Formula & System & Method & Remark & Result \\
\hline
Mo-N bond-breaking reaction in wet etching of an oxidized molybdenum nitride surface (modeled as the cluster MoO2(OH)-NHMoO2OH) by aqueous HCl & 1 M pre-complexed etchant, +3 explicit H2O, new metal-ligand bond forms first & r2SCAN-D4/SMD//B3LYP-D4 & this method missed its lab check; the change with temperature is unreliable; the metal has fewer neighbors than in many solids, so may react far more easily than its film; the metal may hold too few waters; ωB97M-V's barriers on metals are below measured ones; forms with a further bridge, which can be much lower, were left out & log10(k_Eyring/s⁻¹) per bond at 80 °C with 1 mol/L pre-associated etchant 9.6 \\
Si–N bond scission in SiF3-NHBH2, a molecular model of SiBN, via acidic hydrolysis with H3O⁺ in water & 3 extra explicit H2O, [etchant] = 1 M, associative pathway & PBE0-D3(BJ)/SMD//B3LYP-D4 & this method missed its lab check; the change with temperature is unreliable; probably too high, as the hydronium must stay beside the bond; ωB97M-V's Si-N barriers are far below those from measured etch rates & log10(k_Eyring/s⁻¹) per bond at 80 °C with 1 mol/L etchant -2.9; log10(k_Eyring/s⁻¹) per bond at 160 °C with 1 mol/L etchant -1.7 \\
Ti–O bond cleavage in Ti(OH)3-OTi(OH)3 (a cluster model of TiO2) by OH⁻ in aqueous solution & 2 additional explicit water molecules, 1 M etchant, hydrolysis & LC-ωPBE-D3(BJ)/SMD//B3LYP-D4 & this method missed its lab check; the change with temperature is unreliable; the metal has fewer neighbors than in many solids, so may react far more easily than its film; the metal may hold too few waters; ωB97M-V's barriers on metals are below measured ones; forms with a further bridge, which can be much lower, were left out & log10(k_Eyring/s⁻¹) per bond at 80 °C with 1 mol/L etchant 7.5 \\
SiH2(SiH3)-H cluster (silicon model) with its Si-H bond oxidized by H2O2 and HF in aqueous solution & 3 additional explicit water molecules, 1 M preassociated etchant, stepwise oxidation & DLPNO-CCSD(T)/CBS//B3LYP-D4 plus ωB97M-V/SMD solvation & this method missed its lab check; the change with temperature is unreliable & log10(k_Eyring/s⁻¹) per bond at 80 °C with 1 mol/L pre-associated etchant -10.2 \\
Si-H oxidation of SiH2(OH)-H by CH3COOOH(aq) & explicit solvation by 3 extra waters, 1 molar etchant, oxidation in more than one elementary step & LC-ωPBE-D3(BJ)/SMD//B3LYP-D4 & this method missed its lab check; the change with temperature is unreliable & log10(k_Eyring/s⁻¹) per bond at 80 °C with 1 mol/L etchant -5.4 \\
the aqueous cleavage of the Ta-O bond of TaO(OH)2-OTaO(OH)2 (a cluster model of Ta2O5) by H3PO4 & no further explicit waters, etchant at 1 mol/L, a path on which the metal first binds the new group & r2SCAN-D4/SMD//B3LYP-D4 & this method missed its lab check; the change with temperature is unreliable; the metal has fewer neighbors than in many solids, so may react far more easily than its film; the metal may hold too few waters; ωB97M-V's barriers on metals are below measured ones; forms with a further bridge, which can be much lower, were left out & log10(k_Eyring/s⁻¹) per bond at 80 °C with 1 mol/L etchant 3.5; log10(k_Eyring/s⁻¹) per bond at 160 °C with 1 mol/L etchant 5.0 \\
acid-hydrolytic rupture of the Si–N linkage of Si(NH2)2(OH)-NHSiH3 (a molecular model of silicon nitride) by H3O⁺ in aqueous media & 4 extra explicit H2O, [etchant] = 1 M, associative pathway & ωB97M-V/C-PCM//B3LYP-D4 & this method missed its lab check; the change with temperature is unreliable; probably overstates the barrier, as another protonated group would leave first; ωB97M-V's Si-N barriers are far below those from measured etch rates & log10(k_Eyring/s⁻¹) per bond at 80 °C with 1 mol/L etchant 3.2; log10(k_Eyring/s⁻¹) per bond at 160 °C with 1 mol/L etchant 4.7 \\
the aqueous oxidation of the Si-Si bond of SiHF2-SiH3 (a cluster model of silicon) by H2O2 with HF & 3 further explicit waters, etchant at 1 mol/L, its parts already together, multistep oxidation & ωB97M-V/C-PCM//B3LYP-D4 & this method missed its lab check; the change with temperature is unreliable & log10(k_Eyring/s⁻¹) per bond at 80 °C with 1 mol/L pre-associated etchant 1.3 \\
the aqueous oxidation of the Si-Sb bond of SiH2(OH)-SbH2 (a cluster model of antimony-doped silicon) by HO2⁻ & 3 further explicit waters, etchant at 1 mol/L, multistep oxidation & DLPNO-CCSD(T)/CBS//B3LYP-D4 plus ωB97M-V/SMD solvation & this method missed its lab check; the change with temperature is unreliable & log10(k_Eyring/s⁻¹) per bond at 80 °C with 1 mol/L etchant 6.4 \\
Si–N bond cleavage by aqueous OH⁻ in the silicon nitride cluster model SiF3-N(SiH3)2 & 4 extra explicit H2O, [etchant] = 1 M, associative pathway & ωB97M-V/C-PCM//B3LYP-D4 & this method missed its lab check; the change with temperature is unreliable; ωB97M-V's Si-N barriers are far below those from measured etch rates & log10(k_Eyring/s⁻¹) per bond at 80 °C with 1 mol/L etchant 0.6 \\
aqueous cleavage of the In-O bond of In(OH)2(H2O)-OGa(OH)2(H2O) (a cluster model of an oxide of In, Ga, Zn or Sn, such as IGZO or ITO) by oxalic acid & 3 extra explicit H2O, [etchant] = 1 M, incoming ligand coordinates to the metal first & r2SCAN-D4/SMD//B3LYP-D4 & this method missed its lab check; the change with temperature is unreliable; the metal has fewer neighbors than in many solids, so may react far more easily than its film; the metal may hold too few waters; ωB97M-V's barriers on metals are below measured ones; forms with a further bridge, which can be much lower, were left out & log10(k_Eyring/s⁻¹) per bond at 80 °C with 1 mol/L etchant 4.8 \\
the aqueous cleavage of the Si-Si bond of Si(SiH3)(OH)2-SiH3 (a cluster model of silicon) by OH⁻ & 1 further explicit water, etchant at 1 mol/L, associative path & LC-ωPBE-D3(BJ)/SMD//B3LYP-D4 & this method missed its lab check; the change with temperature is unreliable; with so few waters the barrier may be far off & log10(k_Eyring/s⁻¹) per bond at 80 °C with 1 mol/L etchant 6.5 \\